{"formula": "HfZrO4", "sg": "P-1", "case": "interstitial F, an ordered alloy, in the growth that favours it most, with chemical potentials relative to the elements of -2.81 eV for F", "xc": "r2SCAN with HSE06 band edges", "remark": "a lower state may be missing; the guest may have taken a host atom's site; not checked against measurements", "E_f(q = +3, EF = E_VBM) [eV]": -0.74, "E_f(q = +2, EF = E_VBM) [eV]": -0.23}
{"formula": "fluorinated monoclinic HfO₂(001) with 7.6 × 10¹⁴ bridging F atoms/cm²", "case": "N atom (bonded to N, and to Hf of the surface) of intact adsorbed N2, surface coverage 0.95 nm⁻²", "xc": "r2SCAN ΔSCF on r2SCAN+rVV10 geometries", "remark": "not checked against measurements; one of several forms of this termination; the surface is metastable, as it has a lower form; less sure, as electrons probably drifted into a level that the hole pulls down", "N 1s BE shift (reference: N attached to N in N₂ vapor) [eV]": -0.86, "N 1s final-state shift with respect to N bound to N in gas-phase N₂ [eV]": -2.33}
{"formula": "bare monoclinic ZrO2(-111)", "case": "reaction SiH(NMe2)3 → SiH(NMe2)2* + NMe2* (dissociative adsorption), 1.33 nm² cell", "xc": "HSE06-D3(BJ)//r2SCAN+rVV10", "remark": "not checked against measurements", "ΔE_ads of the pre-reaction complex (negative when bound) [eV]": -2.10, "relative energy of the product (non-interacting reactants taken as zero) [eV]": -2.20, "E_product − E_separated reactants at the lowest-energy site found [eV]": -2.61}
{"formula": "the reaction Rh(acac)(CO)2* + H* → Rh(CO)2* + Hacac* on Rh(211) precovered with 11.2 H per nm²", "case": "1.78 nm² cell, Hacac: acetylacetone (enol), acac: acetylacetonate", "xc": "harmonic transition-state theory on RPBE//rev-vdW-DF2", "remark": "the barrier may be too low, as DFT didn't follow the whole path; DFT didn't follow the whole path; may be too fast, as any rise to the separated fragments isn't counted", "base-10 logarithm of the per-site forward rate constant in s⁻¹ at 200 °C and unit coverages": 10.4, "base-10 logarithm of the per-site forward rate constant in s⁻¹ at 300 °C and unit coverages": 10.9, "base-10 logarithm of the per-site forward rate constant in s⁻¹ at 400 °C and unit coverages": 11.3}
{"formula": "reaction Ru(tmm)(CO)3* → Ru(CO)3* + tmm* on Ru(0001) precovered with 7.5 CO per nm²", "case": "1.59 nm² cell, tmm: trimethylenemethane", "xc": "RPBE//rev-vdW-DF2", "remark": "a lower path may have been missed; only an estimate, as no saddle converged", "Ea,app (from the gas-phase reactant) [eV]": 2.72}
{"formula": "aqueous-phase [Cu(C₆H₈N₃O₂)(H₂O)]", "case": "distorted trigonal planar, singlet, ligand bound by 1 amine N and 1 ring N, protonated at ring N; ligand, in any protonation state: L-histidinate", "xc": "ωB97M-V/SMD//B3LYP-D4 with no outer waters", "intrinsic atomic orbital partial charge on copper [e]": 0.72, "intrinsic atomic orbital charge on the L-histidinate ligand [e]": -0.81, "OH2 ligand group charge from intrinsic atomic orbital analysis [e]": 0.08, "intrinsic atomic orbital (IAO) charge of the most positive hydrogen [e]": 0.436}
{"formula": "amorphous In-Ga-Zn-O (In:Ga:Zn = 1:1:4)", "case": "Zn atom (bonded to 4 O at 1.91 to 2.07 Å), pristine structure from quench run 6", "xc": "HSE06 on r2SCAN geometries", "remark": "such values missed their lab check; a learned potential made the glass", "⁶⁷Zn quadrupolar coupling constant C_Q [MHz]": 21.7}
{"formula": "elementary step Si₂H₆* → SiH₃SiH₂* + H* on δ-phase Ni₂Si(100) in the b < a < c axis setting (Ni termination) with Si pre-adsorbed at 13.4 per nm²", "case": "lateral cell area: 1.05 nm²", "xc": "RPBE//rev-vdW-DF2", "remark": "the surface itself rearranges; the reactant is unbound in this method, so this means little", "forward barrier Ea,fwd, referenced to the adsorbed reactant [eV]": 0.62}
{"formula": "α-cristobalite SiO₂(101) slab bearing 4.9 single silanols (≡Si-OH) per square nanometer of surface", "case": "band of the Si-O stretch of OH bonded to Si (mixed with the motion of the slab's own bonds; bend of OH bonded to Si; the 2nd highest in wavenumber of 3 such; 2 modes per cell) at the reacting site after the step O-H* + Si(nPr)(OMe)3 → O-Si(OMe)3* + C3H8, A_cell = 1.6 nm²", "xc": "rev-vdW-DF2", "remark": "such values missed their lab check in r2SCAN+rVV10; the product may have lower forms", "harmonic freq. (intensity-weighted avg.) [cm^-1]": 936}
{"formula": "Pd at the Σ27 (115)[1-10] symmetric tilt grain boundary in fcc Cu", "case": "one solute atom per 1.00 nm²", "xc": "RPBE", "remark": "the same calculation in r2SCAN missed its lab check", "segregation energy at the most stable site, relative to a substitutional site in bulk Cu (negative = favorable segregation) [eV]": -0.23}
{"formula": "reaction ZrCp2Cl2* + AlCl3* → ZrCp2Cl* + AlCl4* on Al-terminated D023-ZrAl3(110)", "xc": "harmonic transition-state theory on RPBE//rev-vdW-DF2", "remark": "a lower minimum lies just before the saddle; only an estimate, as no saddle converged; further bonds break past the saddle", "base-10 logarithm of the per-site forward rate constant in s⁻¹ at 200 °C and unit coverages": 4.4, "base-10 logarithm of the per-site forward rate constant in s⁻¹ at 300 °C and unit coverages": 5.8, "base-10 logarithm of the per-site forward rate constant in s⁻¹ at 400 °C and unit coverages": 6.8}
{"formula": "Ti3SiC2", "sg": "P63/mmc", "case": "Sb migration by the vacancy mechanism, on Si's site, paired with a vacancy of Si", "xc": "r2SCAN", "remark": "not checked against measurements; activation energies built on it missed their lab check", "activation energy for migration within the (001) plane [eV]": 0.70, "E_saddle,max (solute hops) − E_min (solute–vacancy pair) [eV]": 0.70}
{"formula": "Si–N bond-breaking reaction between H₂F₃⁻ and a cluster mimicking silicon nitride (Si(NH₂)F₂-N(SiH₃)₂) under aqueous conditions", "case": "3 additional explicit H₂O, etchant at 1 mol L⁻¹, associative reaction path", "xc": "LC-ωPBE-D3(BJ)/SMD//B3LYP-D4", "remark": "this method missed its lab check", "Gibbs free energy change at 25 °C from the separated reactants to transition state 4 (in which 2 H transfers occur) [kJ/mol]": -49.9, "ΔG for forming the fourth intermediate, an adduct, from the isolated reactants at 25 °C [kJ/mol]": -89.2, "relative Gibbs energy of transition state 5 (Si–N scission, 25 °C, separated reactants = 0) [kJ/mol]": -53.0, "free energy of the product complex with respect to the isolated reactants at 25 °C [kJ/mol]": -126.5}
{"formula": "rock salt AlN with B on 4.17% of the cation sites and La on 4.17% of the cation sites", "case": "stress-free, one quasi-random Al44B2La2N48 cell", "xc": "LDA", "remark": "the same calculation in HSE06 missed its lab check", "calculated Eg (counting any defect levels) [eV]": 3.2}
{"formula": "bare Ge(100), with buckled dimers (p(2×2))", "case": "Hf atom (in C6H18HfN3; bonded to 2 N and 2 H, and to 2 Ge of the surface) of the adsorbed product of the step Hf(NMe2)3* → Hf(NMe2)2* + NMe2* (earlier: Hf(NMe2)4 dissociates at its bond to NMe2), coverage 0.78 per nm²", "xc": "PBEsol ΔSCF on r2SCAN+rVV10 geometries", "remark": "its lab check passed, but had no case like this; its calibration, in a metal, may not carry over; the product may have lower forms; less sure, as electrons probably drifted into a level that the hole pulls down; less sure for a transition metal in a compound", "Hf 4f7/2 BE (vs. E_vac of the adsorbate-free surface, one-point calibration to experiment) [eV]": 20.50}
{"formula": "alpha-quartz GeO₂", "sg": "No. 152", "case": "Y-vacancy pair (YGe–VO), charge +1, atom: O with 3 Ge at 1.89 to 1.93 Å, 1.9 Å from the defect", "xc": "HSE06 ΔSCF on r2SCAN geometries", "remark": "such values missed their lab check", "O 1s core-level shift relative to the perfect crystal [eV]": 2.41}
{"formula": "zinc-blende AlAs", "sg": "F-43m", "case": "Ge on As's site, charge +1, 2 unpaired electrons, no free-carrier scattering, 1e20 defects/cm³", "xc": "HSE06 (partly with r2SCAN force constants) + T-matrix and Boltzmann transport", "remark": "the same calculation in r2SCAN missed its lab check on dopants that give free carriers; leaves out scattering by the defect's spin or reorientation; rough, as its electronic state depends on the k-points", "LTC at 300 K with the defect modelled solely by its mass difference ΔM [W/m-K]": 99.8}
{"formula": "4H-SiC", "sg": "No. 186", "case": "Nb dopant on a Si site (NbSi), 4H polytype, charge 0, spin 1/2, on the quasi-cubic site of Si, about C1 symmetry, nucleus: Si with 4 C at 1.86 to 1.91 Å, 3.03 Å from the atom with the most spin", "xc": "DD-PBE0 on HSE06 geometries", "remark": "not fully relaxed; the isotropic part lacks core polarization", "A_iso(²⁹Si) [MHz]": -61.3, "anisotropic ²⁹Si hyperfine constant b (A∥ = a + 2b) [MHz]": -1.66}
{"formula": "reactant complex of the gas-phase abstraction Cu(P(CH3)3)(acac) + CH3 → Cu(P(CH2)(CH3)2)(acac) + CH4", "case": "doublet; acac: acetylacetonate", "xc": "ωB97X-D3(BJ)", "C-H bond length (bond that breaks during the reaction) [Å]": 1.10, "C-H Mayer bond order (bond broken by the reaction)": 0.93, "separation of the carbon and hydrogen atoms between which the reaction forms a bond [Å]": 2.96, "Mayer bond order for the carbon–hydrogen bond established in the course of the reaction": 0.00}
{"formula": "wurtzite AlN", "case": "Os dopant on an Al site (OsAl), total spin moment of 2 μB in the -1 charge state and 3 μB in the -2 charge state", "xc": "HSE06 + one-dimensional multiphonon theory", "remark": "a lower electronic state was found; the carrier changes its orbital on the way; one vibration describes it poorly; such values missed their lab check badly, and real capture can be far faster", "direct multiphonon electron capture cross-section at 300 K, charge state -1 [cm²]": 4.2e-17, "direct multiphonon electron capture cross-section at 150 K, charge state -1 [cm²]": 5.7e-18, "direct multiphonon electron capture cross-section at 450 K, charge state -1 [cm²]": 9.8e-17, "electron capture coefficient Cn at 300 K by direct multiphonon capture, initial charge state -1 [cm³/s]": 8.9e-10, "activation energy of the electron capture cross-section near 300 K, charge state -1 [eV]": 0.06}
{"formula": "sapphire (Al₂O₃)", "case": "Si dopant on an Al site (SiAl), total spin moment of 0 μB in the +1 charge state and 1 μB in the 0 charge state", "xc": "DD-r2SCAN", "remark": "one charge is never the lowest (negative U); such values missed their lab check", "Franck–Condon energy EFC in final charge state +1, from the ground-state geometry of initial charge state 0 [eV]": 3.15, "SHR in charge state +1, from the geometry of charge state 0": 49, "effective phonon energy ħΩ in charge state +1, along the +1/0 configuration coordinate [meV]": 61, "effective phonon energy ħΩ in charge state 0, along the +1/0 configuration coordinate [meV]": 45, "emission FWHM at 0 K for hole capture in charge state 0 [eV]": 0.83}
{"formula": "gaseous SiH3(OH)", "case": "name: silanol", "xc": "binary-encounter-Bethe (BEB) theory on G0W0 levels//ωB97X-D3(BJ)", "remark": "not checked against measurements", "Maxwellian EII rate coefficient at kT_e = 2 eV [m³/s]": 7.5e-17, "Maxwellian EII rate coefficient at kT_e = 3 eV [m³/s]": 8.3e-16, "Maxwellian EII rate coefficient at kT_e = 5 eV [m³/s]": 6.6e-15, "Maxwellian EII rate coefficient at kT_e = 10 eV [m³/s]": 3.9e-14}
{"formula": "polar Pca2₁ phase of Hf₀.₅Zr₀.₅O₂ with 6.25 cat.% Y and Cl on 3.12% of anion sites", "case": "fully relaxed (zero stress), one Hf₁₅Zr₁₅Y₂O₆₂Cl₂ SQS realization, single ferroelectric domain, Voigt axes 1 ∥ long lattice vector and 3 ∥ P counted from fluorite", "xc": "HSE06", "remark": "not checked against measurements", "elastic stiffness C44 [GPa]": 87, "elastic stiffness C55 [GPa]": 78, "elastic stiffness C66 [GPa]": 115}
{"formula": "clean GaAs(110) surface", "case": "reaction Mg(C5H5)2(g) → MgC5H5* + C5H5* (dissociative adsorption; MgC5H5 goes to the Ga atom and C5H5 to the As atom) at two top atoms that face each other across a trough (bare Ga and bare As), lateral cell area of 1.35 nm²", "xc": "rev-vdW-DF2//r2SCAN+rVV10", "remark": "not checked against measurements", "adsorption energy of the reactant before it reacts (negative values mean binding) [eV]": -0.75, "energy change on going from the separated reactants to the product [eV]": 0.81}